| formula | case | theory | remark | result |
|---|---|---|---|---|
| the reaction Si3H8* + Br* → SiH3SiH2SiH2* + HBr* on Si-terminated hexagonal MoSi2(10-11) | - | harmonic transition-state theory on RPBE//rev-vdW-DF2 | the surface itself rearranges | log₁₀(k_1/s⁻¹), forward step, per site with θ = 1 for each adsorbed reactant, T = 200 °C -6.8; log₁₀(k_1/s⁻¹), forward step, per site with θ = 1 for each adsorbed reactant, T = 300 °C -3.5; log₁₀(k_1/s⁻¹), forward step, per site with θ = 1 for each adsorbed reactant, T = 400 °C -1.1 |
| the reaction Al(iPr-amd)Cl2* → Al(iPr-amd)Cl* + Cl* on Al/Cu-terminated θ-CuAl2(101) | iPr-amd: N,N'-diisopropylacetamidinate | harmonic transition-state theory on optB88-vdW//rev-vdW-DF2 | the same calculation in rev-vdW-DF2 missed its lab check on barriers | log10 k_fwd (s⁻¹) at 200 °C 11.9; log10 k_fwd (s⁻¹) at 300 °C 12.1; log10 k_fwd (s⁻¹) at 400 °C 12.2; log10 of the backward rate constant in site⁻¹ s⁻¹ at 300 °C and unit coverages 9.3; log10 γ at 300 °C, γ = reaction probability per gas-surface collision 0.0 |
| SiH₃I(ads) → SiH₃(ads) + I(ads) on CoSi₂(110) with mixed Co/Si termination | - | harmonic transition-state theory on optB88-vdW//rev-vdW-DF2 | the same calculation in rev-vdW-DF2 missed its lab check on barriers; it probably has a faster way to split | log10 k_fwd (s⁻¹) at 200 °C 11.6; log10 k_fwd (s⁻¹) at 300 °C 11.7; log10 k_fwd (s⁻¹) at 400 °C 11.8; log10 of the backward rate constant in site⁻¹ s⁻¹ at 300 °C and unit coverages 8.1; log10 γ at 300 °C, γ = reaction probability per gas-surface collision 0.0 |
| elementary step *NO → *N + *O on Pt(111) | - | harmonic transition-state theory on RPBE//rev-vdW-DF2 | - | log10 k_fwd (s⁻¹) at 200 °C -11.5; log10 k_fwd (s⁻¹) at 300 °C -7.3; log10 k_fwd (s⁻¹) at 400 °C -4.3; log10 of the backward rate constant in site⁻¹ s⁻¹ at 300 °C and unit coverages -4.7 |
| dissociation of adsorbed Ir(CH₂CHCH₂) into adsorbed Ir(CH₂CHCH) and H on Ir(100) | - | harmonic transition-state theory on RPBE//rev-vdW-DF2 | - | log10 k_fwd (s⁻¹) at 200 °C 10.5; log10 k_fwd (s⁻¹) at 300 °C 10.9; log10 k_fwd (s⁻¹) at 400 °C 11.3; log10 of the backward rate constant in site⁻¹ s⁻¹ at 300 °C and unit coverages 7.9 |
| dissociation of adsorbed CH₃CH₂CH₂C into adsorbed CH₃CH₂CHC and H on Rh(100) | - | harmonic transition-state theory on rev-vdW-DF2 | this method missed its lab check on barriers | log10 k_fwd (s⁻¹) at 200 °C 8.1; log10 k_fwd (s⁻¹) at 300 °C 9.0; log10 k_fwd (s⁻¹) at 400 °C 9.7; log10 of the backward rate constant in site⁻¹ s⁻¹ at 300 °C and unit coverages 7.7 |
| elementary step Si₂H₆_ad → 2 SiH₃_ad on Ru(0001) with a Cl precoverage of 5.9 × 10¹⁴ atoms/cm² | 1.02 nm² cell | harmonic transition-state theory on rev-vdW-DF2 | this method missed its lab check on clean surfaces' barriers; an adsorbate has partly split; it may split as it lands; the barrier may be too low, as DFT didn't follow the whole path | log10 k_fwd (s⁻¹) at 200 °C 8.1; log10 k_fwd (s⁻¹) at 300 °C 8.9; log10 k_fwd (s⁻¹) at 400 °C 9.4 |
| CH₃C(CH)N* dissociation to CH₃CN* and CH* on the mixed Ni/Si termination of NiSi(010) (b < a < c setting) | - | harmonic transition-state theory on rev-vdW-DF2 | this method missed its lab check on barriers; the barrier may be too low, as DFT didn't follow the whole path | log10 k_fwd (s⁻¹) at 200 °C 0.0; log10 k_fwd (s⁻¹) at 300 °C 2.3; log10 k_fwd (s⁻¹) at 400 °C 3.9; log10 of the backward rate constant in site⁻¹ s⁻¹ at 300 °C and unit coverages 1.6 |
| the reaction Al(iPr-amd)I* → Al(iPr-amd)* + I* on Al-terminated Ni2Al3(10-11) | iPr-amd: N,N'-diisopropylacetamidinate | harmonic transition-state theory on RPBE//rev-vdW-DF2 | - | log10 k_fwd (s⁻¹) at 200 °C 13.0; log10 k_fwd (s⁻¹) at 300 °C 13.1; log10 k_fwd (s⁻¹) at 400 °C 13.1; log10 of the backward rate constant in site⁻¹ s⁻¹ at 300 °C and unit coverages 11.7 |
| the reaction CH2C(O)CHC(CH)O* → CH2CCHC(CH)O* + O* on Al/Ru-terminated RuAl(110) | - | harmonic transition-state theory on RPBE//rev-vdW-DF2 | - | log10 k_fwd (s⁻¹) at 200 °C 3.6; log10 k_fwd (s⁻¹) at 300 °C 5.2; log10 k_fwd (s⁻¹) at 400 °C 6.4; log10 of the backward rate constant in site⁻¹ s⁻¹ at 300 °C and unit coverages 2.9 |
| the reaction N2H4* → NH2NH* + H* on Mo(110) precovered with 6.2 I per nm² | 1.12 nm² cell | harmonic transition-state theory on RPBE//rev-vdW-DF2 | - | log10 k_fwd (s⁻¹) at 200 °C 5.9; log10 k_fwd (s⁻¹) at 300 °C 7.2; log10 k_fwd (s⁻¹) at 400 °C 8.0; log10 of the backward rate constant in site⁻¹ s⁻¹ at 300 °C and unit coverages -0.7 |
| splitting of Hf(NH₂)F₃* into HfF₃* + NH₂* on the mixed hafnium/nitrogen-terminated HfN(100) surface | - | harmonic transition-state theory on r2SCAN+rVV10//rev-vdW-DF2 | the same calculation in rev-vdW-DF2 missed its lab check on barriers | log10 k_fwd (s⁻¹) at 200 °C 0.8; log10 k_fwd (s⁻¹) at 300 °C 3.0; log10 k_fwd (s⁻¹) at 400 °C 4.6; log10 of the backward rate constant in site⁻¹ s⁻¹ at 300 °C and unit coverages 9.9 |
| surface decomposition of CH₃C(CH)CH₃* to CH₃C(C)CH₃* + H* on the Si termination of Mo₅Si₃(110) | - | harmonic transition-state theory on r2SCAN+rVV10//rev-vdW-DF2 | the same calculation in rev-vdW-DF2 missed its lab check on barriers | log10 k_fwd (s⁻¹) at 200 °C 6.5; log10 k_fwd (s⁻¹) at 300 °C 7.8; log10 k_fwd (s⁻¹) at 400 °C 8.7; log10 of the backward rate constant in site⁻¹ s⁻¹ at 300 °C and unit coverages 3.6 |
| the reaction Ti(CH2)(CH3)Cp2* → Ti(CH3)Cp2* + CH2* on Si/Ti-terminated Ti5Si3(0001) | - | harmonic transition-state theory on RPBE//rev-vdW-DF2 | a bond is so stretched that an adsorbate may be little more than its pieces; the program warned about an electronic state; an adsorbate's ring lies on the surface, and has nearly left its metal; the barrier may be far too high, as the path may not begin at the reactant's lowest pose | log10 k_fwd (s⁻¹) at 200 °C 7.7; log10 k_fwd (s⁻¹) at 300 °C 8.6; log10 k_fwd (s⁻¹) at 400 °C 9.2 |
| dissociation of adsorbed Al(CH₃CH(CH₂)CH₃)F into adsorbed Al(CH₃CH(CH₂)CH₃) and adsorbed F on the Al-terminated NiAl(100) surface | - | harmonic transition-state theory on rev-vdW-DF2 | this method missed its lab check on barriers | log10 k_fwd (s⁻¹) at 200 °C 8.6; log10 k_fwd (s⁻¹) at 300 °C 9.3; log10 k_fwd (s⁻¹) at 400 °C 9.8; log10 of the backward rate constant in site⁻¹ s⁻¹ at 300 °C and unit coverages 5.8 |
| reaction NbF₅* + Si* -> NbF₄* + SiF* on silicon-terminated NbSi₂(101̄2) precovered with 13.7 Si/nm² | 1.53 nm² cell | harmonic transition-state theory on r2SCAN+rVV10//rev-vdW-DF2 | the same calculation in rev-vdW-DF2 missed its lab check on clean surfaces' barriers; a ligand has nearly left the adsorbed molecule; the surface itself rearranges; the layer has a lower arrangement that the search missed; may be too fast, as any rise to the separated fragments isn't counted | log₁₀(k_1/s⁻¹), forward step, per site with θ = 1 for each adsorbed reactant, T = 200 °C 4.7; log₁₀(k_1/s⁻¹), forward step, per site with θ = 1 for each adsorbed reactant, T = 300 °C 6.1; log₁₀(k_1/s⁻¹), forward step, per site with θ = 1 for each adsorbed reactant, T = 400 °C 7.2 |
| the reaction Si3H8* → SiH3SiHSiH3* + H* on Si-terminated PtSi(011) (axes b < a < c) precovered with 5.1 F per nm² | 1.58 nm² cell | harmonic transition-state theory on rev-vdW-DF2 | this method missed its lab check on clean surfaces' barriers; it may split as it lands | log10 k_fwd (s⁻¹) at 200 °C 8.7; log10 k_fwd (s⁻¹) at 300 °C 9.4; log10 k_fwd (s⁻¹) at 400 °C 9.8 |
| SiH₂Br₂* → SiHBr₂* + H* on Si-terminated HfSi(210) (b < c < a) | - | harmonic transition-state theory on rev-vdW-DF2 | this method missed its lab check on barriers; it probably has a faster way to split | log10 k_fwd (s⁻¹) at 200 °C 9.0; log10 k_fwd (s⁻¹) at 300 °C 9.7; log10 k_fwd (s⁻¹) at 400 °C 10.2; log10 of the backward rate constant in site⁻¹ s⁻¹ at 300 °C and unit coverages 7.9; log10 γ at 300 °C, γ = reaction probability per gas-surface collision 0.0 |
| TiSi₂(131) surface step HCO(ad) → CH(ad) + O(ad) (Strukturbericht C54, Si/Ti-terminated, cell edges a < b < c) | - | harmonic transition-state theory on RPBE//rev-vdW-DF2 | - | log10 k_fwd (s⁻¹) at 200 °C 2.8; log10 k_fwd (s⁻¹) at 300 °C 4.6; log10 k_fwd (s⁻¹) at 400 °C 5.9; log10 of the backward rate constant in site⁻¹ s⁻¹ at 300 °C and unit coverages -7.7 |